Simulation summary

cubic pyrochlore Bi2Ti2O7 by LDA => theoretical smallest direct gap 2.607 eV [experimental value: band gap = 2.8 eV (pyrochlore, approximate)]
CoF2 [P42/mnm], -1.5% biaxial strain parallel to (001) by PBE => net magnetization 0.00 μB/atom